We ran r2SCAN+rVV10 on HgZn3Sb8 [P21] (temperature: 300) and found that its lattice contribution to the c-axis thermal conductivity at 300 K from Boltzmann transport theory at the r2SCAN level is 2.29 W/(m K).

We ran HSE on N3H12Pb3BiTe4F4 [P3m1, trigonal] and found that its theoretical energy band gap is 1.10 eV.

When TlPd2Pm [Fm-3m, cubic] is calculated with r²SCAN, the average volume per atom is 20.5 Å3/atom.

When NbAsO5 [P-1, triclinic] (compare: structure) is calculated with LDA, the volume in the local-density approximation is 10.27 Å3/atom and the formation energy in the local density approximation is -2.197 eV per atom.

We ran HSE on KLuPt2 [R-3m] and found that its theoretical energy band gap is 0.00 eV.

When Ir2SnSrO6(001) surface [C2/m, monoclinic] is calculated with r²SCAN, the ionisation energy is 1.58 eV.

When TcTeSe [F-43m, cubic] is calculated with r2SCAN+rVV10, the magnetization M is 0.00 μB/atom.

We ran Boltzmann equation in PET-MAD, on a structure that the potential relaxed and DFT didn't on Nb6MgO16 [P1, triclinic] (temperature: 300) and found that its κC/(κP + κC) at 300 K (phonon BTE, ML potential) is 23.71 %, its fractional four-phonon scattering rate Γ4/Γ_tot of heat-carrying phonons at 300 K from the Boltzmann transport equation (BTE) using an ML interatomic potential is 6.0 %, its Λ50 at 300 K (phonon BTE, MLIP) is 12.1 nm, its lattice thermal conductivity along the a axis at 300 K from the Boltzmann transport equation with a machine learning interatomic potential is 4.04 W/(m K), its BTE-calculated LTC along the b axis at 300 K using a machine-learning force field (MLFF) is 4.02 W/(m K) and its κph ∥ c (300 K, BTE, ML potential) is 3.27 W/(m K).

We ran r2SCAN+rVV10 on BeNaSb [P6_3/mmc, hexagonal] and found that its ΔEf is -0.29 eV per atom.

We ran r²SCAN on HgSc2Se4 [Fd-3m] and found that its shear modulus of elasticity is 20 GPa and its Young modulus is 55 GPa.

When ZnCsF3 [P6_3/mmc, hexagonal] is calculated with TASK, the theoretical energy difference ΔEg between the smallest direct and fundamental band gaps in TASK is 0.00 eV.

When TaLuO4 [P2/c, monoclinic] is calculated with HSE, the theoretical energy band gap is 6.03 eV.